## Cd3ZnSe3Te (Pm)
GW (G0W0 from HSE06) results
computed band gap Eg: 1.91 eV

## NaAuGeSe2 (No. 13)
HSE results
computed band gap Eg: 1.41 eV